Computed values

* CaAs₂O₄ (I4/mmm, #139): SCAN me* 0.27 mₑ